Simulation summary

With rev-vdW-DF2, we obtain for an ordered monolayer of the thiol C10H5F17S (R-SH → RS* + ½ H2, R = 1H,1H,2H,2H-perfluorodecyl) on clean Cu(100) single-crystal surface (Γ = 2.25 molecules nm⁻², 1/cell) (remark: without the metal adatoms that real thiolates bind) a tail gauche bond count of 0 per cell, an average number of bonds to the surface of 4 per molecule and an average S–Cu bond length (molecule–surface) of 2.32 Å.